C20H44Li2N4 in P-1, (100) surface, ending in H (out of 3 H) over 2 H (out of 3 H) and CH
functional: r2SCAN+rVV10
direction-averaged surface stress (tensile positive): 0.0 N/m

AgNi(CO$_3$)$_2$ in C2/c, (22$\bar{1}$) face, terminated by O over O and 2 O
functional: r2SCAN+U
direction-averaged surface stress (tensile positive): 1.6 N/m

Ba2PtZn2 in C2/m, (001) surface, ending in Ba over Zn
functional: r2SCAN meta-GGA
direction-averaged surface stress (tensile positive): -0.1 N/m

Ba$_3$CaSn$_2$ intermetallic in Ibam, (011) face, terminated by Sn over Ba
functional: r2SCAN meta-GGA
direction-averaged surface stress (tensile positive): 0.3 N/m

MnAl6 in Cmcm, (110) surface, ending in Al over 2 Al
functional: r2SCAN meta-GGA
direction-averaged surface stress (tensile positive): 1.0 N/m

samarium manganese silicide SmMnSi$_2$ in Cmcm, (010) face, terminated by Si over Sm
functional: r2SCAN meta-GGA
direction-averaged surface stress (tensile positive): 1.3 N/m

TiPt$_5$Ga intermetallic in P4/mmm, (100) face, terminated by half a plane of TiPt$_2$ over Pt$_3$Ga
functional: r2SCAN meta-GGA
direction-averaged surface stress (tensile positive): 1.7 N/m

Ba$_2$ZnO$_2$F$_2$ in I4/mmm, (001) face, terminated by F over Ba
functional: r2SCAN meta-GGA
direction-averaged surface stress (tensile positive): 0.8 N/m

Y3BiO3 in C2/m, (100) surface, ending in O over YBi
functional: r2SCAN meta-GGA
direction-averaged surface stress (tensile positive): 1.2 N/m

palladium silicide Pd$_2$Si in P4/nmm, (001) face, terminated by Pd over Si
functional: r2SCAN meta-GGA
direction-averaged surface stress (tensile positive): 0.0 N/m

tungsten molybdenum cobalt boride W$_2$MoCoB$_3$ in Cmcm, (001) face, terminated by half a plane of Co over WB
functional: r2SCAN meta-GGA
direction-averaged surface stress (tensile positive): 4.1 N/m

CaGe in Cmcm, (010) surface, ending in Ca over Ge
functional: r2SCAN meta-GGA
direction-averaged surface stress (tensile positive): 0.7 N/m

PtZn$_2$Al$_6$ intermetallic in Immm, (001) face, terminated by ZnAl$_2$ over PtAl$_2$
functional: r2SCAN meta-GGA
direction-averaged surface stress (tensile positive): 1.0 N/m

barium palladium arsenide Ba$_2$PdAs$_2$ in C2/m, (100) face, terminated by Ba over As
functional: r2SCAN+rVV10
direction-averaged surface stress (tensile positive): 0.3 N/m

ZnAlAsSe in R3m, (11$\bar{2}$0) face, terminated by ZnAlAsSe over ZnAlAsSe
functional: r2SCAN meta-GGA
direction-averaged surface stress (tensile positive): 0.4 N/m

EuPdTl$_2$ intermetallic in Cmcm, (100) face, terminated by EuPdTl$_2$ over EuPdTl$_2$
functional: r2SCAN meta-GGA
direction-averaged surface stress (tensile positive): 0.7 N/m

Li4NbO4 in I4/m, (001) surface, ending in Li4NbO4 over Li4NbO4
functional: r2SCAN meta-GGA
direction-averaged surface stress (tensile positive): 0.8 N/m

beta-Ca$_3$N$_2$, (0001) face, terminated by N over 3 Ca
functional: r2SCAN meta-GGA
direction-averaged surface stress (tensile positive): -1.0 N/m

ThAu$_2$ intermetallic in P6/mmm, (10$\bar{1}$1) face, terminated by Au over Th
functional: r2SCAN meta-GGA
direction-averaged surface stress (tensile positive): 1.0 N/m

zirconium titanium nitride ZrTi$_4$N in C2/c, (100) face, terminated by half a plane of Zr over Ti
functional: r2SCAN meta-GGA
direction-averaged surface stress (tensile positive): 1.7 N/m

Ni$_2$AuSn$_4$ intermetallic in R$\bar{3}$m, (01$\bar{1}$2) face, terminated by Sn over NiSn
functional: r2SCAN meta-GGA
direction-averaged surface stress (tensile positive): 0.9 N/m

cobalt vanadium selenide CoV$_2$Se$_4$ in C2/m, (40$\bar{1}$) face, terminated by Co$_{0.5}$Se$_{0.5}$ (out of CoSe$_2$) over half a plane of V, half a plane of Se, half a plane of Se, half a plane of V, Co$_{0.5}$Se$_{1.5}$ (out of CoSe$_2$) and V
functional: r2SCAN meta-GGA
direction-averaged surface stress (tensile positive): 0.5 N/m

La3Au4Al2 in C2/m, (001) surface, ending in Au over Al
functional: r2SCAN meta-GGA
direction-averaged surface stress (tensile positive): 0.1 N/m

delta′-LiAl$_3$, (110) face, terminated by half a plane of Al over LiAl
functional: r2SCAN meta-GGA
direction-averaged surface stress (tensile positive): 0.9 N/m